Formula; Symmetry; Case; Functional; Remark; Result
Ca4Ir0.25Pt0.75O6; R-3c; substitutionally disordered alloy; r2SCAN; -; mean abs. μ_spin in Ir spheres 0.46 μB
HZO; Cmmm; neutral vacancy on the O sublattice, 4j, frac. coords. 0 0.19 0.5, μ_O at the O-rich limit; r2SCAN; -; ΔEf 7.24 eV
Pr3WO6(BO3); P63; (10-10) surface plane, 2 O termination above O, from the bulk band edges; r2SCAN; 4f levels left out; electron affinity (EA) 3.72 eV
calcium fluoride; Fm-3m; Na substitutional on Ca neighboring a Na substitutional on Ca; HSE06; -; "association energy (> 0 is attractive) for Fermi level at the host's own trapped hole's level 0.14 eV; association energy (> 0 is attractive) for Fermi energy at mid-gap -0.52 eV; association energy (> 0 is attractive) for Fermi energy at the conduction band edge -0.52 eV; association energy (> 0 is attractive) for neutral defects 0.44 eV"